First-principles data

1. NbSF2 [P4/mmm, no. 123]: SevenNet-l3i5 (machine-learned potential) bulk modulus 96 GPa
2. SnGe [P63mc, no. 186]: DFT (PBE) bulk modulus 47 GPa
3. AlGa7Sb3As5 [Cm, no. 8]: MACE-MPA-0 (machine-learned potential) bulk modulus 54 GPa
4. SiSn [Pmma, no. 51]: GFN1-xTB (tight binding) bulk modulus 70 GPa
5. TiNbCu2 [P4mm]: SevenNet-0 (machine-learned potential) bulk modulus 164 GPa
6. NiTiGe half-Heusler: r2SCAN meta-GGA bulk modulus 162 GPa
7. SiGe [P63/mmc, no. 194]: GFN1-xTB (tight binding) bulk modulus 104 GPa
8. GaIn3Se3S [P3m1, no. 156]: r2SCAN+rVV10 bulk modulus 29 GPa
9. SnAl2Mg3O8 [Cm, no. 8]: MACE-MPA-0 (machine-learned potential) bulk modulus 161 GPa
10. Ge3SiC [R3m, no. 160]: PET-OMat-S (machine-learned potential) bulk modulus 81 GPa
11. zinc metasilicate [Imm2, no. 44], Imm2 starting structure: MACE-MPA-0 (machine-learned potential) bulk modulus 194 GPa; vs expt.: ZnSiO3 (ilmenite): bulk modulus = 216 GPa (K' assumed 4, static compression XRD)
12. Ga2AlBAs4 [Cm]: MACE-MPA-0 (machine-learned potential) bulk modulus 73 GPa
13. Al3B5N4As4 [Cm, no. 8]: PET-MAD-S 1.6 (machine-learned potential) bulk modulus 74 GPa
14. Hg6Pb2SeSTe6 [R3m, no. 160]: PET-OMat-S (machine-learned potential) bulk modulus 28 GPa
15. Hg5ZnS5Se [P2]: Stillinger-Weber (force field) bulk modulus 66 GPa
16. HfAl2MgO6 [P-3m1, no. 164]: MACE-MPA-0 (machine-learned potential) bulk modulus 171 GPa